{"compound": "zinc-blende GaAs", "space_group": "F-43m", "system": "Ga on As's site next to a vacancy of As, charge 0, spin 1/2, about C1 symmetry, nucleus: As with 4 Ga at 2.40 to 2.51 Å, 3.8 Å from the atom with the most spin", "method": "r2SCAN on HSE06 geometries", "remark": "the isotropic part lacks core polarization; in a test radical the isotropic part was over 25% off the all-electron value", "isotropic hyperfine coupling to arsenic-75 [MHz]": 85.1, "b(⁷⁵As) (anisotropic hf term, A∥ = a + 2b) [MHz]": 19.7}